Computed values

| Compound | Symmetry | Case | Functional | Remark | Result | lab value |
|---|---|---|---|---|---|---|
| VMo2PtTe8 | P2/m | - | PET-OMat-S (machine-learned potential) | doubtful: it includes the strain energy of another functional's geometry | E_form -0.17 eV per atom | - |
| CrRh₂Pb | I4/mmm | (001) biaxial strain, ε = -1% | r²SCAN | - | reflectance at 589 nm 63.85 %; refractive index at 589 nm 3.877; k at 589 nm 4.372; refractive index at 193 nm 1.535; k at 193 nm 1.934 | - |
| B₆PBi₃Sb₂ | P3m1 | +1.6% strain applied along the [11̄00] axis | LDA | - | calculated band gap 0.00 eV | - |
| CoNi₃Cu₂ | P3m1 | - | GGA-PBEsol | - | calculated band gap 0.00 eV | - |
| ordered In₀.₈Ga₀.₂As₀.₆P₀.₄ | Imm2 | - | MACE-MPA-0 (machine-learned potential) | - | mean atomic volume 21.6 A^3/atom | - |
| V₈Zn | I4/mmm | - | PET-OMat-S (machine-learned potential) | - | elastic stiffness constant C44 35.93 GPa; VRH Poisson's ratio 0.402; speed of sound (longitudinal, polycrystalline) 5.671 km s⁻¹; transverse wave speed cT in a polycrystalline solid 2.296 km s⁻¹; Debye temperature ΘD from the average sound velocity 324.2 K | - |
| Hf₂MoSe₂Te₄ | P3m1 | - | rev-vdW-DF2 | - | calculated band gap 0.00 eV | - |
| AgCNSe | Pnnm | (010) biaxial strain, ε = -2.4% | GGA-PBEsol | - | calculated Eg (direct) 1.828 eV | - |
| CoNi₂Sn₃ | P3̄m1 | - | PET-OMat-S (machine-learned potential) | - | mean atomic volume 16.0 A^3/atom | - |
| MnRh₂S₄ | Fd3̄m | - | DD-r2SCANH | - | calculated band gap 1.27 eV | - |
| SeO₂ | Pmc2₁ | - | TASK | - | median optical transition energy 8.248 eV | - |
| C₂H₆Cl₅SeTa | Cmc2₁ | +2% biaxial (001) strain at constant perpendicular cell length | HSE06+D3 | - | calculated Eg (direct) 3.355 eV | - |
| Ba₂SnSe₂S₂ | P2₁/m | - | r²SCAN | - | mean atomic volume 32.0 A^3/atom | - |
| 1T-SnSe₂ | - | - | N12-SX | - | calculated Eg (direct) 1.911 eV; harmonic average of the effective mass of holes over crystal directions 0.424 m0 | smallest direct gap 1.62 eV (CdI2 type, single crystal, 300 K, forbidden direct transitions, optical absorption edge) |
| ordered In₀.₅Al₀.₅P₀.₂₅As₀.₇₅ | Cmm2 | (001) biaxial strain, ε = +1.5% | HSE03 | - | calculated band gap 1.49 eV | - |
| Pt₃Cu₂ | R3̄m | - | MEAM (force field) | - | shear modulus (VRH average) 55.36 GPa; Young's modulus E in the Hill approximation 152.7 GPa; elastic stiffness constant C11 339.7 GPa; elastic stiffness constant C12 193.0 GPa; elastic stiffness constant C13 161.4 GPa; elastic stiffness constant C33 234.6 GPa | - |